DFT results

When Sc$_2$MoAlGa$_2$ in C2/m is calculated with hybrid DFT (HSE06), the polycrystalline longitudinal sound velocity is 6.241 km s⁻¹, the transverse wave speed c$_T$ in a polycrystalline solid is 3.646 km s⁻¹ and the θ$_D$^el is 462.1 K.

We ran PET-OMAD-S (machine-learned potential) on ZrPtPb in F-43m and found that its polycrystalline longitudinal sound velocity is 4.057 km s⁻¹, its transverse wave speed c$_T$ in a polycrystalline solid is 2.114 km s⁻¹ and its θ$_D$^el is 251.2 K.